First-principles data

D03 Fe3Al, +1.5% uniaxial strain along [110]; DFT (LDA); calculated electronic band gap: 0.00 eV; vs lab value: unstrained Fe3Al (Fm-3m): band gap = 0 eV (metallic, no gap)
Pb2CdBeTe4 (#156); hybrid DFT (HSE06); calculated electronic band gap: 0.92 eV
Hf2W7 (#164), -3% biaxial strain in the (0001) plane, other dimensions held; DFT (r2SCAN); calculated electronic band gap: 0.00 eV
Mg2Al2S3Te2 (P-3m1); BEEF-vdW; calculated electronic band gap: 2.38 eV